First-principles data

crystal	symmetry	case	method	remark	result
amorphous Si3N4 with 4.3 NH2 and 4.3 NH per 100 Å² of surface	-	bis(cyclopentadienyl)ruthenium adsorbed on a full inhibitor layer of acetic acid (bound by AcOH + NH2* → C2H3O2* + NH3; 4.3 per nm²), less one molecule per cell,, 10 Pa gas pressure, 1.16 nm² cell	transition-state theory on r2SCAN+rVV10	not checked against measurements; one patch of a glass that a learned potential made; the slab has a lower form; with estimated vibrations	log10 of the equilibrium fractional coverage by the intact molecule at 250 °C, ignoring reactions -5.0
rutile modification of TiO2	-	(101) film strained 25% of the way to the lattice of MoO2, space group P1, the ideal rutile cell's axes	PBEsol on r2SCAN+rVV10 geometries	not checked against measurements; its symmetry isn't settled	⟨Z*aa⟩ of Ti 6.05 e; average Ti Born charge Z* parallel to b 6.17 e; average c-axis Born charge of titanium 7.64 e; ⟨Z*aa⟩ of O -3.03 e; average O Born charge Z* parallel to b -3.09 e; average c-axis Born charge of oxygen -3.82 e
borophosphosilicate glass (Si28B6P4O75, B:P:Si = 3:2:14)	-	reaction Si-O + H2 → Si-H + H-O of one molecule with one Si-O bond, for one 1.61 Å Si–O bond chosen for its low-energy transition state, attacked Si coordinated by 4 O, leaving O by 2 Si, Si–O–Si angle 149°	r2SCAN+rVV10	the glass is a bond-switching model; other bonds change too	zero-point energy (ZPE) contribution to the transition state energy, referenced to the isolated molecule and the empty glass 0.20 eV
Ru(0001), with a quarter layer of O in hcp hollows (2×2)	-	S atom (in F3S; bonded to 3 F, and to Ru of the surface) of reacted SF4 (split into F3S (on Ru) and F (on Ru)), coverage 0.99 per nm²	r2SCAN+rVV10	other products may be lower	shortest S–F bond 1.58 Å; S-F bond length (max) 1.59 Å; S(adsorbate)-Ru(surface) bond distance 2.02 Å; height h above the top non-H atom of the adsorbate-free slab 1.1 Å
excess In atom dissolved in methylated organosilicate (SiCOH), one –CH3 per Si	-	in charge state +1, EF = (E_VBM + E_CBM)/2, averaged over the most favourable site per cell	PBEsol on r2SCAN geometries	not checked against measurements; the glass is a bond-switching model	solution energy with bulk indium as the reference state 1.32 eV; formation energy with μ_In set to the energy of an isolated In atom -1.40 eV
H:Si(001)-2×1 with one Ga atom paired with the first atom in its dimer	-	reaction H* + H* → H2(g) (recombinative desorption) at neighbouring atoms of two dimers in one row (Si-H and Si-H), Ga with no H attached, in-plane cell area 2.36 nm2	r2SCAN+rVV10	not checked against measurements	reaction energy including product desorption 2.27 eV; surface reaction energy excluding product desorption 2.23 eV; desorption energy of the gaseous product 0.04 eV
monoclinic HfO2	-	zirconium–hydrogen complex (Zr_Hf–H_i), charge +1, atom: Hf with 7 O at 2.07 to 2.18 Å and 1 H at 2.35 Å, 2.4 Å from the defect	r2SCAN ΔSCF	such values missed their lab check, which had only other elements; the frozen core may make Hf's shifts 10 to 20% too large	EB(Hf 4f) − EB(Hf 4f, perfect crystal) 0.36 eV; initial-state Hf 4f binding-energy shift with respect to the pristine crystal 0.36 eV; screening contribution to the Hf 4f binding-energy shift with respect to the pristine crystal 0.00 eV
α-cristobalite SiO2(101) with 4.9 single silanols per nm²	-	C atom (in C4H12NO3Si; bonded to 2 H, O and N) of the adsorbed product of the step O-SiMe2(NMe2)* + O3 → O-SiMe2(NMeCH2-OOOH)* (earlier: SiMe2(NMe2)2 binds at O-H and loses NMe2 as HNMe2), coverage 0.61 per nm²	HSE06 ΔSCF on r2SCAN+rVV10 geometries	not checked against measurements; the product may have lower forms	C 1s XPS chemical shift vs. C bonded to 3 H and one N in gas-phase BDMADMS 2.42 eV
amorphous In-Ga-Zn oxide (In:Ga:Zn = 4:1:1)	-	O atom (bonded to 3 In; 3.45 Å from the defect) at an O vacancy holding one H (charge +1; as H on metal; the missing O was bonded to 3 In and 1 Ga; nearest metals In at 2.2 Å, In at 2.3 Å, Zn at 2.8 Å, In at 2.8 Å and Ga at 3.3 Å)	r²SCAN	not checked against measurements; a learned potential made the glass; without the cell's charged background, about 0.2 eV higher per unit of positive charge; with the core hole its sign may differ	initial-state O 1s core-level binding energy shift relative to the O average in the defect-free film -0.08 eV; initial-state chemical shift of the O 1s XPS binding energy from the same atom's defect-free value 0.04 eV
Al3Hf	I4/mmm	aluminum-site vacancy (V_Al), Al 4d site, D0_22 structure	r2SCAN + defect scattering theory	not checked against measurements	average residual resistivity per at.% over crystal directions, dilute limit 19.3 μΩ cm per at.%; specific residual resistivity along the a axis (dilute limit) 14.0 μΩ cm per at.%; specific residual resistivity along the c axis (dilute limit) 29.8 μΩ cm per at.%
(111)-oriented TiN with one NH on every N site of the next growth layer	-	surface N atom (bonded to H and 3 Ti, and to Ti of the adsorbate; 0.1 Å above the adsorbate-free surface's top heavy atom; one of 2 alike) beside the adsorbed product of the step N-H* + TiCl4 → N-TiCl3* + HCl, surface concentration Γ = 1.08 nm⁻²	r2SCAN+rVV10	an idealized termination; the product may have lower forms	N-H bond distance 1.02 Å; shortest N–Ti bond 2.06 Å; N-Ti bond length (max) 2.15 Å; substrate–adsorbate bond distance d(N–Ti) 2.21 Å
amorphous mixed oxide of indium, gallium and zinc in the atomic proportions 10:1:1	-	In atom (bonded to 5 O; to 6 O without the defect; 2.33 Å from the defect) at an O vacancy holding one H (charge +1; as H on metal; the missing O was bonded to 4 In; nearest metals In at 2.1 Å, In at 2.2 Å, In at 2.3 Å, In at 2.6 Å and In at 3.5 Å)	r²SCAN	not checked against measurements; a learned potential made the glass; without the cell's charged background, about 0.2 eV higher per unit of positive charge; with the core hole its sign may differ	initial-state In 1s core-level binding energy shift relative to the In average in the defect-free film 0.19 eV; initial-state chemical shift of the In 1s XPS binding energy from the same atom's defect-free value 0.55 eV
Mg + Mo system (two neutral atoms in free space)	-	lowest-energy electronic solution found, vs. two non-interacting atoms	scalar-relativistic Hartree-Fock	not checked against measurements	energy relative to the separated atoms at R = 0.2 Å 9423.4 eV; energy relative to the separated atoms at R = 0.25 Å 5807.4 eV; energy relative to the separated atoms at R = 0.3 Å 3783.9 eV; energy relative to the separated atoms at R = 0.35 Å 2601.1 eV; energy relative to the separated atoms at R = 0.4 Å 1870.3 eV; energy relative to the separated atoms at R = 0.45 Å 1378.3 eV
Σ59 (7-13)[11-2] symmetric tilt grain boundary in diamond-cubic Si	-	-	HSE06	not checked against measurements	excess energy of the grain boundary per unit area 0.760 J m-2
conversion of adsorbed CH3C(O)O and adsorbed oxygen into adsorbed CH2C(O)O and adsorbed OH on Mo(321)	-	-	harmonic transition-state theory on RPBE//rev-vdW-DF2	-	log10(kf/s⁻¹) at 200 °C, per site at unit coverages -6.1; log10(kf/s⁻¹) at 300 °C, per site at unit coverages -3.1; log10(kf/s⁻¹) at 400 °C, per site at unit coverages -0.9; log10 of the reverse reaction rate per site in s⁻¹ at unit coverages and 300 °C 6.1
Lu-doped monoclinic Hf0.5Zr0.5O2 (P21/c) with Lu on 6.25% of cation sites and charge-compensating vacancies on 1.56% of O sites	-	relaxed lattice parameters and positions (zero stress), one Hf15Zr15Lu2O63 SQS, no configurational averaging	r²SCAN	-	εr^S (static, mean) 18.6; smallest principal static relative permittivity, strain-clamped 15.6; intermediate principal static dielectric constant (strain-clamped) 19.4; greatest principal value of the static relative permittivity tensor at zero strain change 20.7